Calculated properties

We ran LAK ΔSCF on r2SCAN geometries on a Zn atom (neighbours O at 1.83, 1.85 and 1.88 Å; nearest metal Zn at 2.79 Å; 2.27 Å from the defect) at an O vacancy (charge +2; the missing O was bonded to 2 In and 2 Zn; nearest metals Zn at 2.3 Å, Zn at 2.4 Å, In at 2.5 Å, In at 2.6 Å and Zn at 2.9 Å) in amorphous indium-zinc oxide (1:3 In:Zn) (remark: not checked against measurements; a learned potential made the glass; without the cell's charged background, about 0.2 eV higher per unit of positive charge) and found that its Zn 2p core-level shift (CLS) from the mean Zn binding energy in the pristine film is 0.76 eV. We ran rev-vdW-DF2 on the band of the antisymmetric N-H stretch of weakly hydrogen-bonded NH2 bonded to Ga (4 modes per cell) at the reacting site before the step N-H* + HfCl4 → N-HfCl3* + HCl on GaN(10-10), with one NH2 on each top Ga and one H on each top N (1.0 nm² cell) (remark: not checked against measurements) and found that its infrared intensity per cell for polarization perpendicular to the surface is 0.2 km/mol. When a surface Si atom (bonded to H and 3 O; 1.4 Å below the adsorbate-free surface's top heavy atom) beside reacted SiH3(NMe2) (split into C2H8NSi (on O) and H (on Si)) on dried amorphous SiO2 surface with strained, exposed Si and a free OH density of 1.4 nm⁻² (coverage 0.69 per nm²) is calculated with HSE06 ΔSCF on r2SCAN+rVV10 geometries (remark: its lab check passed, but had no case like this; one small patch, and a learned potential made the glass; the surface is metastable, as it has a lower form; other products may be lower), the binding energy E_b of the silicon 2p3/2 level with respect to the vacuum level of the surface without adsorbates (calibrated to one measured line) is 108.49 eV and the Si 2p3/2 chemical shift referenced to the substrate's own Si 2p3/2 line is -0.36 eV. We ran r2SCAN+rVV10 on a free-standing (001) film of 5 cation layers cut from antipolar orthorhombic (Pbca) ZrO2 (indexed on a 10.1 × 5.3 × 5.1 Å cell, bare) (remark: not checked against measurements; it may have no barrier to the lower form; only metastable) and found that its E_surf (mean of both faces) is 2.0 J m-2, its ΔE vs. bulk monoclinic (P21/c) is 690.6 meV per cation, its relative energy (vs. this slab's lowest-energy structure found) is 77 meV per cation and its absolute value of the vacuum-level discontinuity across the film is 0.00 eV. When an O atom (of a hydroxyl; neighbours In at 2.18 Å (which has 5 O), In at 2.18 Å (6 O); H at 0.968 Å; 0.97 Å from the defect) at interstitial H (charge -1; as a hydroxyl; nearest metals In at 2.5 Å, In at 2.6 Å, In at 2.7 Å, Ga at 2.8 Å and Ga at 3.1 Å) in amorphous indium-gallium oxide (2:1 In:Ga) is calculated with HSE06 on r2SCAN geometries (remark: such values missed their lab check; a learned potential made the glass; metals trap two of the electrons, and in HSE06 such forms are almost never as stable as charge +1; includes a lasting rearrangement of the glass; the sign means little, as η is near 1), the ¹⁷O quadrupole coupling constant (C_Q) is 7.17 MHz and the η (EFG) is 0.78. When the N_O defect near the Al2O3-on-Al0.25Ga0.75N(0001) interface (0.7 Å into the amorphous Al2O3 from interface 1, the Ga face, (0001), of Al0.25Ga0.75N against Al2O3, at a site bonded to 2 Al + 1 Ga) is calculated with HISS (remark: one site in one model; the same calculation in HSE06 missed its lab check), the effective electron correlation energy, U_eff, of the defect in charge state +2 is 0.39 eV, the effective electron correlation energy, U_eff, of the defect in charge state +1 is 0.59 eV and the effective electron correlation energy, U_eff, of the defect in charge state 0 is 1.39 eV. When F on O's site next to La on Zr's site in HfZrO4 (space group Pc) (polar orthorhombic phase, Hf and Zr in alternate (001) planes, charge -1, spin 1/2, on the O site with 1 Hf and 2 Zr at a mean 2.11 Å, about C1 symmetry, nucleus: Zr with 7 O at 2.07 to 2.22 Å, 3.3 Å from the atom with the most spin) is calculated with PBEsol on HSE06 geometries (remark: not checked against measurements; this charge is never the stable one; the sign means little, as η is near 1), the e²qQ/h (⁹¹Zr) is -11.4 MHz. We ran HSE06 hybrid DFT on Co on the Ti site (CoTi) in anatase (titanium dioxide) (charge -1, spin 2, about Cs symmetry, nucleus: O with 2 Ti at 1.87 to 1.88 Å and 1 Co at 2.09 Å, 2.09 Å from the atom with the most spin) and found that its ¹⁷O Fermi contact term is -11.6 MHz, its axial component of the ¹⁷O hyperfine tensor, (A∥ − A_iso)/2 is -4.03 MHz, its nuclear quadrupole coupling constant of ¹⁷O is 1.91 MHz, its quadrupole asymmetry parameter is 0.11, its N↑ − N↓ in the atom's Voronoi cell is 0.091 electrons and its integrated s spin density inside the atomic PAW sphere is 0.006 electrons. When a rearranged F-bearing amorphous Al2O3 surface at an adsorbed HF coverage of 5.4 nm⁻² (1.11 nm² cell) is calculated with RPBE//r2SCAN+rVV10 (remark: a rebuilt layer, which a real surface needn't reach; one patch of a glass that a learned potential made), the change in the vacuum level from the unmodified surface, with potentials aligned deep in the slab is -1.01 eV. When the aqueous oxidation of the In-As bond of In(OH)2(H2O)-AsH2 (a cluster model of InAs) by H2O2 (4 further explicit waters, etchant at 1 mol/L, multistep oxidation) is calculated with ωB97M-V/SMD//B3LYP-D4 (remark: this method missed its lab check; the vibrations don't confirm a saddle; includes the metal's uptake of water; the metal may hold too few waters), the G(TS3, In-As breaking) − ΣG(isolated reactants) at 25 °C is -269.6 kJ/mol. When solid Ga2(C8H5F3NO)2(OtBu)4 (C8H5F3NO has SMILES [O-]C(=Cc1ccccn1)C(F)(F)F) (molecular crystal, space group P21/c, 4 formula units per primitive cell, hypothetical packing copied from the Al analogue) is calculated with rev-vdW-DF2, the density is 1.478 g/cm^3 and the lattice parameter along the unique axis is 20.170 Å. When CH3CH2I* dissociation to CH3CHI* + H* on CO/Ru(0001) with 9.8 CO species/nm² (1.02 nm² cell) is calculated with harmonic transition-state theory on optB88-vdW//rev-vdW-DF2 (remark: the same calculation in rev-vdW-DF2 missed its lab check on clean surfaces' barriers; any barrier to entering the layer is left out; further bonds break past the saddle), the log10(reaction probability per collision from the gas) at 300 °C, site blocking by the layer ignored is -3.8. When a Hf atom (bonded to 6 O at 2.01 to 2.24 Å; 2.5 Å from the defect's centre; 4.3 Å into the amorphous HfO2 from the interface) at an O vacancy (charge +2; 3.1 Å into the amorphous HfO2 from the interface) in a stack of a-HfO2/a-InGaZn4O7 stack is calculated with r2SCAN ΔSCF on HSE06 geometries (remark: atoms' shifts narrowly missed their lab check; one small model of the interface; includes a wider rearrangement of the stack; the frozen core made Hf's shifts 21% too large in test molecules), the Hf 4f core-level shift (CLS) referenced to the same atom in the defect-free cell is -0.09 eV. When Rh(CH2CHCH2)3* dissociation to Rh(CH2CHCH2)2* + CH2CHCH2* on CH2CHCH2-precovered Rh(111) (1.9 CH2CHCH2 nm⁻²) (1.57 nm² cell) is calculated with harmonic transition-state theory on optB88-vdW//rev-vdW-DF2 (remark: the same calculation in rev-vdW-DF2 missed its lab check on clean surfaces' barriers; the barrier may be far too high, as the path may not begin at the reactant's lowest pose; DFT didn't follow the whole path; may be too fast, as any rise to the separated fragments isn't counted), the lg(k_fwd/s⁻¹) at 200 °C is 5.8, the lg(k_fwd/s⁻¹) at 300 °C is 7.1 and the lg(k_fwd/s⁻¹) at 400 °C is 8.0. We ran r2SCAN meta-GGA on wurtzite CdSe, space group P6₃mc (No. 186), doped with In at 2.78% of the Cd sites (4.9×10^20 cm^-3) (periodic array of neutral dopants, at the undoped r2SCAN+rVV10 lattice, no spin-orbit coupling) (remark: not checked against measurements) and found that its height of the Fermi level above the conduction band bottom is 1.046 eV. When an In atom (neighbours O at 2.14, 2.14, 2.15, 2.40 and 2.49 Å; H at 1.80 Å; nearest metal In at 3.16 Å; 1.8 Å from the defect) at an O vacancy holding one H (charge +1; as H on metal; the missing O was bonded to 3 In; nearest metals In at 2.0 Å, In at 2.5 Å, In at 3.2 Å, In at 3.3 Å and Ga at 3.5 Å) in amorphous 3:2:1 indium-gallium-zinc oxide is calculated with r2SCAN ΔSCF (remark: not checked against measurements; a learned potential made the glass; without the cell's charged background, about 0.2 eV higher per unit of positive charge), the In 3d core-level shift (CLS) from the mean In binding energy in the pristine film is 0.06 eV.